First-principles data

Crystal	System	Functional	Remark	Result
H substitutional at the S site of freestanding single-layer 1T-SnS2	-	hybrid DFT (HSE06)	a lower bound, as the guest's own compounds aren't counted; not checked against measurements	formation energy when neutral (Sn-rich, with H from H2 gas) 1.49 eV; formation energy when neutral (S-rich, with H from H2 gas) 2.17 eV
germanium	Sn_Ge-V_Ge associate, total spin moment of 1 μB in the -1 charge state and 0 μB in the -2 charge state	HISS	it has rearranged away from the named sites; depends on the cell's size; such values missed their lab check	relaxation energy (charge -1, from the geometry of charge -2) 0.03 eV; Huang Rhys factor (charge -1, from the geometry of charge -2) 1.7; effective phonon energy (charge -1, along the -1/-2 configuration coordinate) 17 meV; relaxation energy (charge -2, from the geometry of charge -1) 0.03 eV; Huang Rhys factor (charge -2, from the geometry of charge -1) 1.7; effective phonon energy (charge -2, along the -1/-2 configuration coordinate) 18 meV
amorphous indium gallium oxide with an atomic In:Ga ratio of 1:2	O atom (bonded to 1 In and 2 Ga; 2.84 Å from the defect) at an O vacancy holding two H (charge 0; as two H on metals; the missing O was bonded to 4 Ga; nearest metals Ga at 1.6 Å, Ga at 2.1 Å, Ga at 2.3 Å, Ga at 2.3 Å and Ga at 3.2 Å)	DFT (r2SCAN)	such values missed their lab check; a learned potential made the glass	quadrupole coupling C_Q of ¹⁷O 5.46 MHz; field-gradient asymmetry η 0.47
gaseous NbS	name: niobium monosulfide	ωB97M-V without VV10//ωB97X-D3(BJ)	not checked against measurements	mean static electronic polarizability 15.6 Å³